Task: estimate the rev-vdW-DF2 result for the band of the Si-O stretch of OH bonded to Si (one mode per cell) at the reacting site after the step O-SiMe3* + MgCp2 → O-Mg(C5H5)* + Si(C5H5)Me3 (earlier: SiMe3(NMe2) binds at O-H and loses NMe2 as HNMe2) on α-cristobalite SiO2(101) surface with 4.9 single silanol groups per nm² (1.6 nm² surface cell) (remark: such values missed their lab check in r2SCAN+rVV10; the product may have lower forms).
Answer: harmonic frequency 889 cm^-1